First-principles data

At the DFT (PBEsol) level, GaMn4C2As [P-6m2] (1.5 GPa) shows a volume per atom of 10.6 Å^3/atom.